First-principles data

r²SCAN gives rhombohedral GeSiC2 (R3m) a volume of 11 A^3/atom.
HSE06 predicts that CaRhNiSi2 (I-4m2) (+2.4% uniaxial strain along [110]) has a volume of 16 A^3/atom.
PBEsol predicts that monoclinic barium sodium copper oxide Ba4NaCuO6 (C2/m) has a volume of 17 A^3/atom.
LDA predicts that rhombohedral Ba-Mg-Ga compound Ba2Mg3Ga (R-3m) has a volume of 28 A^3/atom.